Formula  Space group  Functional  Remark  Electron effective mass [electron masses]
Ba4P2IBr  P2/m  PBEsol+D3  doubtful  0.47
Ba2ScVO6  Fm-3m  MGGAC  -  1.02
KIn3F4  Pm  mBJ  -  0.62
Rb2CaCl4  I4/mmm  LDA+U  -  0.43
Mg6S2Te3Se  Cm  DFT-r2SCAN  -  0.25
BaMgSbH  P3m1  DFT-r2SCAN  -  0.34
Mg2SeTe  R-3m  LAK  -  0.26
Sc2SSe2  Immm  SCAN  -  0.46
K4AuI2Cl  P2/m  mTASK  doubtful  0.89
Li2LaBiSe2S2  P2/m  DFT-r2SCAN  -  0.39
AgAlSiTe3Se  P1  DFT (LDA)  -  0.46
Mg5S4Te  I-4m2  PBEsol+D3  -  0.26